Within optB88-vdW//rev-vdW-DF2, the reaction [CH3][N]1[SiH]2[N]([CH3])[C]12[CH3]* → [CH3][N]1[Si]2[N]([CH3])[C]12[CH3]* + H* on Co(0001) (remark: the same calculation in rev-vdW-DF2 missed its lab check; it probably has a faster way to split) is found to have an energy barrier for the surface reaction from the adsorbed initial state of 0.01 eV and a transition-state energy referenced to the vapor-phase reactant of -3.32 eV.